Calculated properties

Sr$_{3}$Ga$_{4}$ (100) (Immm) (6.4 Å slab) was studied in PBEsol, where its workfunction equals 2.90 eV.

Within HSE06, a nanosheet of BaPb$_{2}$C$_{2}$O$_{6}$F$_{2}$ (R$\bar{3}$m) (layer count 2) is found to have a theoretical minimum vertical band gap of 5.317 eV.

The (001) surface of TiCoAl (Cmcm) (4.0 Å film) was studied in HSE12s (remark: doubtful: it includes the strain energy of another functional's geometry), where its surface energy per unit area equals 2.41 J m-2.

Within r²SCAN, Al$_\text{Ge}$ in GeSi$_{4}$C$_{5}$ (C2) (1 of 4 replaced) is found to have an a of 9.952 Å, a lattice constant b of 4.446 Å, a lattice constant c of 7.045 Å, an average nearest-neighbor distance at the 2-coordinate dopant site of 1.997 Å and a volumetric strain based on volume per atom of 0.028 %.

Within HSE06, Cl$_\text{C}$ in Ni$_{3}$C (R$\bar{3}$c) (doped with 25% chlorine) is found to have an average DOS within approximately ±0.4 eV of the Fermi level of 0.348 states/eV per atom.

Within r²SCAN, LaRu$_{2}$NiGa$_{4}$ (10$\bar{1}$0) (R$\bar{3}$m) (4.8 Å slab) is found to have a mean nearest-neighbour (NN) spacing of 2.493 Å, a slab thickness between the outermost nuclei of 4.414 Å and a closest atom–atom distance of 2.341 Å.

A nanosheet of CdI$_{2}$ (R$\bar{3}$m) (layer count 2) was studied in HISS, where its ionization potential (IP) equals 7.32 eV.

Within optB88-vdW, Te$_\text{P}$ in HfP$_{2}$S$_{6}$ (Fdd2) (1 of 8 replaced) is found to have a net μ$_{spin}$ per cell of 0.998 μ_B and a largest atomic spin magnetic moment of 0.161 μ_B.

Within HSE06, LaRhGa (10$\bar{1}$0) (P$\bar{6}$2m) (12.3 Å slab) is found to have a workfunction of 2.50 eV.

V$_\text{Nb}$[0] (site 3 of 3) in Nb$_{5}$Ru$_{3}$ (P4/mmm) (32-atom simulation cell, Ru-rich chemical potentials) was studied in r²SCAN, where its ΔE$_{f}$ equals 1.57 eV.

Ca$_{4}$YIn$_{5}$ (P4/mmm) was studied in PBEsol, where its bulk modulus B equals 43 GPa.

CsKPdH$_{4}$ (I$\bar{4}$m2) was studied in SCAN+rVV10, where its m$_{e}$* equals 0.77 mₑ.